[r²SCAN] bixbyite In2O3 (Ia-3), Ag on In's site, on the In site with 6 O neighbours at a mean 2.19 Å, net spin 0 μB at charge 0 and 1 μB at charge -1 (remark: such barriers missed their lab check, and real ones can be far lower): classical electron capture barrier at charge 0 from the configuration coordinate diagram = 0.12 eV, non-radiative electron-capture barrier by Marcus theory, starting from charge state 0 = 0.12 eV
[r²SCAN] hexagonal lanthanum oxide, Ni replacing La (Ni_La), overall spin moment 2 μB when the defect charge is -1, 1 μB when it is -2, metastable arrangement when it is -1 (remark: it has rearranged away from the named sites; such barriers missed their lab check, and real ones can be far lower): classical electron capture barrier at charge -1 from the configuration coordinate diagram = 0.11 eV, non-radiative electron-capture barrier by Marcus theory, starting from charge state -1 = 0.10 eV
[HISS] beta-gallium oxide (C2/m), pair made of a Ga-site vacancy and F replacing O (V_Ga–F_O), Ga site with 4 O neighbours at a mean 1.84 Å and O site with 3 Ga neighbours at a mean 1.91 Å, magnetic moment 1 μ_B at q = -1 and 0 μ_B at q = -2, metastable configuration at q = -1 (remark: the host also self-traps holes; from an extrapolated curve; such barriers missed their lab check, and real ones can be far lower): classical barrier to hole trapping by the defect in charge state -2, from configuration-coordinate curves = 0.11 eV
[r²SCAN] alpha-Al2O3 (R-3c), Y on Al's site next to a vacancy of O, net spin 0 μB at charge 0 and 1 μB at charge -1 (remark: such barriers missed their lab check, and real ones can be far lower): classical electron capture barrier at charge 0 from the configuration coordinate diagram = 0.01 eV, non-radiative electron-capture barrier by Marcus theory, starting from charge state 0 = 0.01 eV
[HSE] beta-silicon nitride (P6_3/m), pair made of a N-site vacancy and Al replacing Si (V_N–Al_Si), N sublattice position coordinated by 3 Si atoms, mean separation 1.73 Å, total spin magnetization 1 μB (charge state +1), 0 μB (charge state 0) (remark: one charge is never the lowest (negative U); from an extrapolated curve; such barriers missed their lab check, and real ones can be far lower): classical electron capture barrier at charge +1 from the configuration coordinate diagram = 2.20 eV, Marcus barrier for hole capture in charge state 0 = 0.16 eV
[HSE] wurtzite aluminum nitride (P6_3mc), Re replacing Al (Re_Al), overall spin moment 0 μB when the defect charge is 0, 1 μB when it is -1, metastable arrangement when it is -1 (remark: from an extrapolated curve; such barriers missed their lab check, and real ones can be far lower): classical electron capture barrier at charge 0 from the configuration coordinate diagram = 0.04 eV
[HSE] anatase TiO2 (I41/amd), Sc on Ti's site, net spin 0 μB at charge +1 and 1 μB at charge 0 (remark: the same atoms are lower as another defect; the spin is unsure; may be a broken-symmetry spin state; the host also self-traps holes; from an extrapolated curve; such barriers missed their lab check, and real ones can be far lower): classical barrier to hole trapping by the defect in charge state 0, from configuration-coordinate curves = 0.06 eV, Marcus barrier for hole capture in charge state 0 = 0.07 eV
[HSE] diamond cubic silicon (Fd-3m), pair made of the Ni interstitial and Ga on a lattice site (Ni_i–Ga_Si), M_tot = 1 μ_B at q = 0, M_tot = 0 μ_B at q = -1 (remark: such barriers missed their lab check, and real ones can be far lower): classical electron capture barrier at charge 0 from the configuration coordinate diagram = 0.36 eV, non-radiative electron-capture barrier by Marcus theory, starting from charge state 0 = 0.26 eV, Marcus barrier for hole capture in charge state -1 = 0.74 eV
[r²SCAN] IGZO (InGaZnO4) (P2/m), pair made of a Ga-site vacancy and W replacing In (V_Ga–W_In), cation-ordered structure, In site coordinated by 6 O, average distance 2.19 Å, total magnetic moment 1 μB for q = +1 and 0 μB for q = 0, metastable configuration for q = +1 (remark: the same atoms are lower as another defect; such barriers missed their lab check, and real ones can be far lower): classical electron capture barrier at charge +1 from the configuration coordinate diagram = 0.48 eV, non-radiative electron-capture barrier by Marcus theory, starting from charge state +1 = 0.59 eV, classical barrier to hole trapping by the defect in charge state 0, from configuration-coordinate curves = 0.02 eV, Marcus barrier for hole capture in charge state 0 = 0.02 eV
[HSE] low quartz (silica), pair made of Ge replacing Si and C replacing Si (Ge_Si–C_Si), M_tot = 1 μ_B at q = +1, M_tot = 0 μ_B at q = 0 (remark: one vibration describes it poorly; from an extrapolated curve; such barriers missed their lab check, and real ones can be far lower): classical barrier to hole trapping by the defect in charge state 0, from configuration-coordinate curves = 0.51 eV, Marcus barrier for hole capture in charge state 0 = 0.30 eV
[r²SCAN] 3C-SiC (F-43m), interstitial Si, net spin 0 μB at charge +4 and 1 μB at charge +3 (remark: depends on the cell's size; from an extrapolated curve; such barriers missed their lab check, and real ones can be far lower): classical electron capture barrier at charge +4 from the configuration coordinate diagram = 0.84 eV
[r²SCAN] magnesium oxide (MgO) (Fm-3m), Au replacing Mg (Au_Mg), M_tot = 1 μ_B at q = +2, M_tot = 2 μ_B at q = +1 (remark: the spin is unsure; the carrier changes its orbital on the way; such barriers missed their lab check, and real ones can be far lower): classical electron capture barrier at charge +2 from the configuration coordinate diagram = 1.91 eV, Marcus barrier for hole capture in charge state +1 = 0.08 eV